DFT results

DD-r2SCAN predicts that P on C's site next to Ti on Si's site in 4H-SiC in P63mc (on the quasi-cubic site of C and the quasi-cubic site of Si, net spin 0 μB at charge +1 and 1 μB at charge 0) (remark: from an extrapolated curve; such barriers missed their lab check, and real ones can be far lower) has a classical electron capture barrier at charge +1 from the configuration coordinate diagram of 0.28 eV.

DD-r2SCAN gives Ti on Hf's site in HfSiO4 in I41/amd (net spin 1 μB at charge +1 and 0 μB at charge 0) (remark: the carrier changes its orbital on the way; from an extrapolated curve; such barriers missed their lab check, and real ones can be far lower) a classical barrier to hole trapping by the defect in charge state 0, from configuration-coordinate curves of 0.09 eV and a non-radiative hole-capture barrier by Marcus theory, starting from charge state 0 of 0.09 eV.

r2SCAN predicts that As_O in m-zirconium oxide (O sublattice position coordinated by 3 Zr atoms, mean separation 2.09 Å, total spin magnetization 1 μB (charge state +2), 0 μB (charge state +1)) (remark: it has rearranged away from the named sites; one charge is never the lowest (negative U); such barriers missed their lab check, and real ones can be far lower) has a classical electron capture barrier at charge +2 from the configuration coordinate diagram of 0.93 eV and a Marcus electron-capture barrier, q = +2 of 0.40 eV.

r2SCAN predicts that Ir on Ti's site in rutile TiO2 in P42/mnm (net spin 1 μB at charge 0 and 0 μB at charge -1) (remark: depends on the cell's size; the host also self-traps holes; such barriers missed their lab check, and real ones can be far lower) has a classical barrier to hole trapping by the defect in charge state -1, from configuration-coordinate curves of 0.24 eV and a non-radiative hole-capture barrier by Marcus theory, starting from charge state -1 of 0.23 eV.

HISS gives Ir_Al in aluminium nitride (μ_tot(q = +1) = 1 μB, μ_tot(q = 0) = 2 μB) (remark: from an extrapolated curve; such barriers missed their lab check, and real ones can be far lower) a classical barrier to hole trapping by the defect in charge state 0, from configuration-coordinate curves of 1.16 eV.

r2SCAN predicts that the Sn_Ga–Va_O center in beta-gallia in C2/m (on a 6-coordinated Ga (⟨Ga–O⟩ = 2.00 Å) and a 4-coordinated O (⟨O–Ga⟩ = 2.01 Å), M = 1 μB (q = +2) and 0 μB (q = +1), metastable structure at q = +2, +1) (remark: one charge is never the lowest (negative U); the pair isn't bound at some charges; from an extrapolated curve; such barriers missed their lab check, and real ones can be far lower) has a classical electron capture barrier at charge +2 from the configuration coordinate diagram of 0.05 eV.

HISS predicts that Bi on Al's site in sapphire (Al2O3) (net spin 0 μB at charge 0 and 1 μB at charge -1) (remark: such barriers missed their lab check, and real ones can be far lower) has a classical electron capture barrier at charge 0 from the configuration coordinate diagram of 0.00 eV and a Marcus electron-capture barrier, q = 0 of 0.00 eV.

r2SCAN gives Cr_Cd in cadmium(II) telluride (μ_tot(q = +1) = 3 μB, μ_tot(q = 0) = 4 μB) (remark: from an extrapolated curve; such barriers missed their lab check, and real ones can be far lower) a classical electron capture barrier at charge +1 from the configuration coordinate diagram of 0.98 eV and a classical barrier to hole trapping by the defect in charge state 0, from configuration-coordinate curves of 0.01 eV.

DD-r2SCAN gives the Mg_Ga–Va_Ga center in gallium mononitride (μ_tot(q = -2) = 2 μB, μ_tot(q = -3) = 1 μB) (remark: the pair isn't bound at some charges; such barriers missed their lab check, and real ones can be far lower) a classical electron capture barrier at charge -2 from the configuration coordinate diagram of 0.10 eV, a Marcus electron-capture barrier, q = -2 of 0.12 eV and a non-radiative hole-capture barrier by Marcus theory, starting from charge state -3 of 1.31 eV.

r2SCAN gives the N_O–Ta_Hf center in monoclinic hafnium dioxide (O sublattice position coordinated by 3 Hf atoms, mean separation 2.08 Å, total spin magnetization 0 μB (charge state +2), 1 μB (charge state +1)) (remark: one charge is never the lowest (negative U); the carrier changes its orbital on the way; one vibration describes it poorly; from an extrapolated curve; such barriers missed their lab check, and real ones can be far lower) a classical electron capture barrier at charge +2 from the configuration coordinate diagram of 0.00 eV.

r2SCAN predicts that the Zn_Si–C_i center in elemental silicon (μ_tot(q = 0) = 0 μB, μ_tot(q = -1) = 1 μB, q = -1 in a metastable atomic configuration) (remark: it has rearranged away from the named sites; the same atoms are lower as another defect; one charge would lose its carrier to a band; from an extrapolated curve; such barriers missed their lab check, and real ones can be far lower) has a classical electron capture barrier at charge 0 from the configuration coordinate diagram of 0.09 eV.

DD-r2SCAN predicts that Al on Si's site next to C on Si's site in β-Si3N4 in P63/m (net spin 1 μB at charge -2 and 0 μB at charge -3) (remark: the pair isn't bound at some charges; such barriers missed their lab check, and real ones can be far lower) has a classical electron capture barrier at charge -2 from the configuration coordinate diagram of 0.04 eV, a Marcus electron-capture barrier, q = -2 of 0.02 eV and a non-radiative hole-capture barrier by Marcus theory, starting from charge state -3 of 1.37 eV.

r2SCAN gives Fe on Hf's site in HfZrO4 in Pc (net spin 6 μB at charge 0 and 5 μB at charge -1) (remark: the same atoms are lower as another defect; the spin is unsure; from an extrapolated curve; such barriers missed their lab check, and real ones can be far lower) a classical electron capture barrier at charge 0 from the configuration coordinate diagram of 2.25 eV.

r2SCAN predicts that Cu_Ge in tetragonal germanium oxide (μ_tot(q = -1) = 2 μB, μ_tot(q = -2) = 1 μB) (remark: such barriers missed their lab check, and real ones can be far lower) has a classical electron capture barrier at charge -1 from the configuration coordinate diagram of 0.05 eV, a Marcus electron-capture barrier, q = -1 of 0.05 eV, a classical barrier to hole trapping by the defect in charge state -2, from configuration-coordinate curves of 0.68 eV and a non-radiative hole-capture barrier by Marcus theory, starting from charge state -2 of 0.64 eV.

HSE06 predicts that C_O in zinc monoxide (μ_tot(q = 0) = 2 μB, μ_tot(q = -1) = 1 μB) (remark: from an extrapolated curve; such barriers missed their lab check, and real ones can be far lower) has a classical barrier to hole trapping by the defect in charge state -1, from configuration-coordinate curves of 0.78 eV.

HISS gives Mn_Si in sinoite (disilicon dinitride oxide) (μ_tot(q = -1) = 4 μB, μ_tot(q = -2) = 5 μB) (remark: such barriers missed their lab check, and real ones can be far lower) a classical electron capture barrier at charge -1 from the configuration coordinate diagram of 1.18 eV, a Marcus electron-capture barrier, q = -1 of 1.04 eV and a non-radiative hole-capture barrier by Marcus theory, starting from charge state -2 of 1.92 eV.

r2SCAN gives the Va_Ge–H_i center in zinc-blende Si0.5Ge0.5 in F-43m (atomically ordered alloy, net magnetization 0 μB/cell (q = -1), 1 μB/cell (q = -2)) (remark: the same atoms are lower as another defect; the spin is unsure; such barriers missed their lab check, and real ones can be far lower) a classical electron capture barrier at charge -1 from the configuration coordinate diagram of 0.03 eV, a Marcus electron-capture barrier, q = -1 of 0.03 eV and a non-radiative hole-capture barrier by Marcus theory, starting from charge state -2 of 0.75 eV.

r2SCAN gives the Al_Ga–F_i center in indium gallium zinc oxide in P2/m (cation-ordered structure, total magnetic moment 1 μB for q = 0 and 0 μB for q = -1) (remark: such barriers missed their lab check, and real ones can be far lower) a classical electron capture barrier at charge 0 from the configuration coordinate diagram of 0.51 eV.

HSE06 gives interstitial H in Cu2O in Pn-3m (net spin 1 μB at charge 0 and 0 μB at charge -1, in a metastable form at charge 0) (remark: one vibration describes it poorly; from an extrapolated curve; such barriers missed their lab check, and real ones can be far lower) a classical barrier to hole trapping by the defect in charge state -1, from configuration-coordinate curves of 1.35 eV.

HSE06 gives Fe_Y in cubic yttrium(III) oxide (Y sublattice position coordinated by 6 O atoms, mean separation 2.28 Å, total spin magnetization 5 μB (charge state 0), 4 μB (charge state -1)) (remark: such barriers missed their lab check, and real ones can be far lower) a classical electron capture barrier at charge 0 from the configuration coordinate diagram of 0.29 eV and a Marcus electron-capture barrier, q = 0 of 0.26 eV.

HISS gives Cr_Ti in tetragonal strontium titanium oxide in I4/mcm (μ_tot(q = 0) = 2 μB, μ_tot(q = -1) = 3 μB) (remark: the carrier changes its orbital on the way; depends on the cell's size; may include a distortion of the host itself; from an extrapolated curve; such barriers missed their lab check, and real ones can be far lower) a classical barrier to hole trapping by the defect in charge state -1, from configuration-coordinate curves of 0.01 eV.

r2SCAN gives Cr_La in A-type lanthanum(III) oxide (μ_tot(q = +1) = 2 μB, μ_tot(q = 0) = 3 μB) (remark: the host also self-traps holes; from an extrapolated curve; such barriers missed their lab check, and real ones can be far lower) a classical barrier to hole trapping by the defect in charge state 0, from configuration-coordinate curves of 0.23 eV.

HSE06 gives Be on Ga's site next to a vacancy of As in zinc-blende GaAs in F-43m (net spin 1 μB at charge +1 and 0 μB at charge 0, in a metastable form at charge +1 and 0) (remark: one charge is never the lowest (negative U); one vibration describes it poorly; such barriers missed their lab check, and real ones can be far lower) a classical barrier to hole trapping by the defect in charge state 0, from configuration-coordinate curves of 0.19 eV.

HSE06 gives Zr_Ga in gallium monophosphide (μ_tot(q = +1) = 0 μB, μ_tot(q = 0) = 1 μB) (remark: from an extrapolated curve; such barriers missed their lab check, and real ones can be far lower) a classical electron capture barrier at charge +1 from the configuration coordinate diagram of 1.77 eV.